[rev-vdW-DF2] H-loss step CH2NC* → CHNC* + H* on the ScSi(010) slab (Sc/Si-terminated, bulk cell edges c < a < b) (remark: this method missed its lab check): activation barrier from the adsorbed reactant = 1.09 eV
[rev-vdW-DF2] the reaction MoO2Cl2* → MoO2Cl* + Cl* on Mo(110) (remark: this method missed its lab check; it probably has a faster way to split): activation barrier from the adsorbed reactant = 0.50 eV, energy of the transition state relative to the gas-phase reactant = -4.49 eV
[rev-vdW-DF2] fragmentation of surface-bound SiI2OCH(CH2N(CH3)2)(CH3) into SiI2 and 1-dimethylamino-2-propanolate (dmap) adsorbates on NiSi2(111) with silicon termination, dmap: 1-dimethylamino-2-propoxide (remark: this method missed its lab check; the saddle has no imaginary mode on a rigid slab; a reactant or product has no intact minimum): activation barrier from the adsorbed reactant = 0.68 eV
[rev-vdW-DF2] the reaction (CH3)3CNH* → (CH3)3CN* + H* on N-terminated ε-TaN(10-11) (remark: this method missed its lab check): activation barrier from the adsorbed reactant = 0.75 eV
[optB88-vdW//rev-vdW-DF2] elementary step CH2NH* + * → CH2* + NH* on Si-terminated NbSi2(10-12) (remark: the same calculation in rev-vdW-DF2 missed its lab check; the surface itself rearranges): activation barrier from the adsorbed reactant = 0.84 eV, energy of the transition state relative to the gas-phase reactant = -1.03 eV
[rev-vdW-DF2] the reaction CH2C(O)CHCHCHCH* → CH2C(O)CHCCHCH* + H* on Rh(111) (remark: this method missed its lab check): activation barrier from the adsorbed reactant = 0.48 eV
[rev-vdW-DF2] CHNHC* dissociation to CNHC* + H* at the (111) surface of nickel (remark: this method missed its lab check): activation barrier from the adsorbed reactant = 0.94 eV
[r²SCAN+rVV10//rev-vdW-DF2] ligand dissociation on Al/Ni-terminated NiAl(110) (*Ni(cyclo[CCHCHCHCH])(NO) → *Ni(NO) + *cyclo[CCHCHCHCH]) (remark: the same calculation in rev-vdW-DF2 missed its lab check; the barrier may be too low, as DFT didn't follow the whole path; DFT didn't follow the whole path): activation barrier from the adsorbed reactant = 1.72 eV